First-principles data

HfSi2 in Cmcm, #63, free-standing [100] NW (diameter 0.82 nm), wire stoichiometry Hf4Si8, 12 atoms in the 1D unit cell, temperature 300 K, axial current flow | r2SCAN (remark: not checked against measurements; partly reconstructed from the ideal cut) | G_ball 2.90 G₀ | ballistic conductance per unit area 0.424 ×10¹⁵ S/m² | (G_bal/A)/(G_bal/A)_bulk 1.16 | conductivity ratio σ/σ_bulk assuming equal, constant relaxation times 0.515